{"compound": "Sr₂SnS₃", "space_group": "C2/c, monoclinic", "method": "optB86b-vdW", "remark": "doubtful", "hole conductivity effective mass (directional harmonic mean) [m0]": 0.560}
{"compound": "PbAsO2I", "space_group": "Cmcm", "method": "PBEsol", "remark": "doubtful", "hole conductivity effective mass (directional harmonic mean) [m0]": 1.004}
{"compound": "Th₃S₃H₃IBr₂", "space_group": "Cm, monoclinic", "method": "r²SCAN+D3(BJ)", "remark": "doubtful", "hole conductivity effective mass (directional harmonic mean) [m0]": 1.125}
{"compound": "TiSi₂C₃", "space_group": "Pmm2, orthorhombic", "method": "r²SCAN", "remark": "doubtful", "hole conductivity effective mass (directional harmonic mean) [m0]": 0.987}
{"compound": "ZnScAlSSe3", "space_group": "P1", "method": "mBJ", "remark": "doubtful", "hole conductivity effective mass (directional harmonic mean) [m0]": 2.191}
{"compound": "CsRb2BiF6", "space_group": "R3", "method": "r²SCAN", "hole conductivity effective mass (directional harmonic mean) [m0]": 3.189}
{"compound": "CaMg₃AsSe₂Cl", "space_group": "Immm, orthorhombic", "method": "MVS", "hole conductivity effective mass (directional harmonic mean) [m0]": 0.629}
{"compound": "BAl₂P₂Sb", "space_group": "P3m1, trigonal", "method": "WC", "hole conductivity effective mass (directional harmonic mean) [m0]": 0.273}
{"compound": "K₃MgZnBiO₆", "space_group": "C2, monoclinic", "method": "r²SCAN", "remark": "doubtful", "hole conductivity effective mass (directional harmonic mean) [m0]": 2.716}
{"compound": "Bi₃ScSe₃Te₃", "space_group": "R3m, rhombohedral", "method": "vdW-DF-cx", "hole conductivity effective mass (directional harmonic mean) [m0]": 2.807}
{"compound": "In₂S₂Se", "space_group": "Cc, monoclinic", "method": "PBEsol", "hole conductivity effective mass (directional harmonic mean) [m0]": 0.467, "G_H [GPa]": 13.05, "aggregate Young's modulus Y (VRH) [GPa]": 32.81, "polycrystalline Poisson's ratio ν (Hill average)": 0.257, "isotropic aggregate V_P [km s⁻¹]": 2.949}
{"compound": "CsSnAlF₆", "space_group": "P1, triclinic", "method": "HSE06", "remark": "doubtful", "hole conductivity effective mass (directional harmonic mean) [m0]": 2.060}